{"formula": "a-InGaZnO4 (low density, 5.24 g/cc)", "case": "Zn atom (bonded to 4 O; 2.80 Å from the defect) at interstitial H (charge +1; as a hydroxyl; nearest metals Ga at 2.4 Å, Ga at 2.5 Å, Ga at 2.5 Å, Ga at 2.6 Å and Zn at 2.8 Å)", "xc": "HSE06 on r²SCAN geometries", "remark": "such values missed their lab check; a learned potential made the glass", "⁶⁷Zn C_Q [MHz]": 49.3}